{"formula": "InGaZnO4 with an amorphous structure", "case": "O atom (bonded to 3 In; 3.19 Å from the defect) at interstitial H (charge -1; as a hydroxyl; nearest metals Zn at 2.6 Å, Ga at 2.7 Å, In at 2.7 Å, Zn at 2.8 Å and Ga at 2.8 Å)", "xc": "r²SCAN", "remark": "such values missed their lab check; a learned potential made the glass; metals trap two of the electrons, and in HSE06 such forms are almost never as stable as charge +1", "quadrupole coupling C_Q of ¹⁷O [MHz]": 5.37, "field-gradient asymmetry η": 0.49}
{"formula": "amorphous In-Ga oxide (In:Ga = 1:1)", "case": "O atom (bonded to 1 In and 2 Ga at 1.86 to 2.23 Å), defect-free, quenched sample 4", "xc": "r2SCAN with semicore states", "remark": "such values missed their lab check; a learned potential made the glass", "quadrupole coupling C_Q of ¹⁷O [MHz]": 5.67}
{"formula": "amorphous oxide with a metal composition of In:Ga:Zn = 3:2:1", "case": "O atom (bonded to 2 Ga and 1 Zn; 2.47 Å from the defect) at interstitial H (charge -1; as H on metal; nearest metals Ga at 1.8 Å, In at 2.0 Å, Zn at 2.4 Å, In at 2.5 Å and Ga at 2.8 Å)", "xc": "HSE06 on r2SCAN geometries", "remark": "such values missed their lab check; a learned potential made the glass; usually not the lowest form at this charge; includes a lasting rearrangement of the glass; the sign means little, as η is near 1", "quadrupole coupling C_Q of ¹⁷O [MHz]": -3.88}
{"formula": "amorphous oxide with a metal composition of In:Ga:Zn = 4:2:3", "case": "O atom (bonded to 1 In, 2 Ga and 1 Zn; to 2 In, 2 Ga and 1 Zn without the defect; 2.80 Å from the defect) at an O vacancy holding one H (charge -1; as H on metal; the missing O was bonded to 2 In and 1 Ga; nearest metals Ga at 1.7 Å, In at 2.1 Å, Zn at 2.7 Å, In at 3.4 Å and Zn at 3.5 Å)", "xc": "HSE06 on r2SCAN geometries", "remark": "such values missed their lab check; a learned potential made the glass; it may ionize in a larger cell; metals trap two of the electrons, and in HSE06 such forms are almost never as stable as charge +1; includes a lasting rearrangement of the glass", "quadrupole coupling C_Q of ¹⁷O [MHz]": -3.97}
{"formula": "amorphous In-Ga-Zn oxide (In:Ga:Zn = 5:1:3)", "case": "O atom (bonded to 1 In, 1 Ga and 1 Zn; 3.36 Å from the defect) at an O vacancy (charge 0; the missing O was bonded to 2 In, 1 Ga and 1 Zn; nearest metals Ga at 1.8 Å, In at 2.1 Å, In at 2.1 Å, Zn at 2.5 Å and Ga at 3.5 Å)", "xc": "HSE06 on r2SCAN geometries", "remark": "such values missed their lab check; a learned potential made the glass", "quadrupole coupling C_Q of ¹⁷O [MHz]": 5.30}
{"formula": "amorphous oxide of In and Zn in the atomic ratio 1:1", "case": "O atom (bonded to 4 In; 3.81 Å from the defect) at an O vacancy holding one H (charge +1; as H on metal; the missing O was bonded to 3 In and 1 Zn; nearest metals Zn at 2.0 Å, In at 2.2 Å, In at 2.2 Å, In at 2.7 Å and Zn at 3.3 Å)", "xc": "LAK on r2SCAN geometries", "remark": "such values missed their lab check; a learned potential made the glass", "quadrupole coupling C_Q of ¹⁷O [MHz]": -1.48}
{"formula": "amorphous oxide of Ga and Zn in the atomic ratio 1:5", "case": "O atom (bonded to 4 Zn at 1.92 to 2.11 Å), defect-free quenched configuration #1", "xc": "LAK on r2SCAN geometries", "remark": "such values missed their lab check; a learned potential made the glass", "quadrupole coupling C_Q of ¹⁷O [MHz]": 2.75}
{"formula": "amorphous In-Ga-Zn oxide (In:Ga:Zn = 4:1:1)", "case": "O atom (bonded to 2 In and 1 Ga; to 3 In and 1 Ga without the defect; 1.68 Å from the defect) at interstitial H (charge -1; as a hydroxyl; nearest metals Ga at 2.5 Å, In at 2.6 Å, In at 2.7 Å, Ga at 2.8 Å and In at 3.1 Å)", "xc": "HSE06 on r2SCAN geometries", "remark": "such values missed their lab check; a learned potential made the glass; metals trap two of the electrons, and in HSE06 such forms are almost never as stable as charge +1; includes a lasting rearrangement of the glass", "quadrupole coupling C_Q of ¹⁷O [MHz]": 2.05}
{"formula": "amorphous oxide with a metal composition of In:Ga:Zn = 3:1:2", "case": "O atom (bonded to 2 Ga and 2 Zn; 2.98 Å from the defect) at an O vacancy holding two H (charge 0; as two H on metals; the missing O was bonded to 2 In and 1 Ga; nearest metals In at 1.8 Å, Ga at 2.1 Å, In at 2.4 Å, Ga at 3.1 Å and Zn at 3.4 Å)", "xc": "r²SCAN", "remark": "such values missed their lab check; a learned potential made the glass; includes a lasting rearrangement of the glass", "quadrupole coupling C_Q of ¹⁷O [MHz]": -3.47, "field-gradient asymmetry η": 0.31}
{"formula": "amorphous Ga-Zn oxide (Ga:Zn = 1:2)", "case": "O atom (bonded to 1 Ga and 3 Zn; 3.62 Å from the defect) at an O vacancy (charge +2; the missing O was bonded to 4 Zn; nearest metals Zn at 2.2 Å, Zn at 2.6 Å, Zn at 3.0 Å, Ga at 3.1 Å and Zn at 3.2 Å)", "xc": "LAK on r2SCAN geometries", "remark": "such values missed their lab check; a learned potential made the glass", "quadrupole coupling C_Q of ¹⁷O [MHz]": 1.94}
{"formula": "amorphous In-Ga-Zn oxide (In:Ga:Zn = 2:2:1)", "case": "O atom (bonded to 2 In and 1 Zn at 1.93 to 2.06 Å), defect-free, quenched sample 6", "xc": "r²SCAN", "remark": "such values missed their lab check; a learned potential made the glass; the sign means little, as η is near 1", "quadrupole coupling C_Q of ¹⁷O [MHz]": -4.35, "field-gradient asymmetry η": 0.99}
{"formula": "amorphous oxide with a metal composition of In:Ga:Zn = 2:1:1", "case": "O atom (bonded to 4 In; 3.45 Å from the defect) at interstitial H (charge -1; as H on metal; nearest metals Ga at 1.5 Å, In at 2.3 Å, In at 2.9 Å, In at 3.1 Å and In at 3.3 Å)", "xc": "r²SCAN", "remark": "such values missed their lab check; a learned potential made the glass; usually not the lowest form at this charge; includes a lasting rearrangement of the glass", "quadrupole coupling C_Q of ¹⁷O [MHz]": 1.53, "field-gradient asymmetry η": 0.89}
{"formula": "amorphous oxide with a metal composition of In:Ga:Zn = 3:1:1", "case": "O atom (bonded to 3 In and 1 Zn; 3.25 Å from the defect) at an O vacancy (charge +2; the missing O was bonded to 2 In and 2 Zn; nearest metals In at 2.2 Å, In at 2.3 Å, Zn at 2.4 Å, Zn at 2.8 Å and Zn at 3.0 Å)", "xc": "HSE06 on r2SCAN geometries", "remark": "such values missed their lab check; a learned potential made the glass", "quadrupole coupling C_Q of ¹⁷O [MHz]": 3.70}
{"formula": "In2O3 with an amorphous structure", "case": "O atom (bonded to 4 In; 3.17 Å from the defect) at an O vacancy holding two H (charge +2; as one H on metal and a hydroxyl; the missing O was bonded to 4 In; nearest metals In at 2.0 Å, In at 2.1 Å, In at 2.7 Å, In at 2.8 Å and In at 3.8 Å)", "xc": "r²SCAN", "remark": "such values missed their lab check; a learned potential made the glass", "quadrupole coupling C_Q of ¹⁷O [MHz]": 1.73, "field-gradient asymmetry η": 0.22}
{"formula": "Ga2O3 with an amorphous structure", "case": "O atom (bonded to 3 Ga at 1.84 to 2.15 Å), defect-free quenched configuration #4", "xc": "LAK on r2SCAN geometries", "remark": "such values missed their lab check; a learned potential made the glass", "quadrupole coupling C_Q of ¹⁷O [MHz]": 3.96}
{"formula": "amorphous oxide with a metal composition of In:Ga:Zn = 2:1:3", "case": "O atom (bonded to 1 In and 3 Zn; to 1 In, 1 Ga and 2 Zn without the defect; 3.84 Å from the defect) at an O vacancy (charge 0; the missing O was bonded to 1 In, 1 Ga and 2 Zn; nearest metals Zn at 1.7 Å, In at 1.7 Å, Ga at 2.0 Å, Zn at 2.4 Å and Zn at 3.5 Å)", "xc": "LAK on r2SCAN geometries", "remark": "such values missed their lab check; a learned potential made the glass; it may ionize in a larger cell; includes a lasting rearrangement of the glass; the sign means little, as η is near 1", "quadrupole coupling C_Q of ¹⁷O [MHz]": 1.41}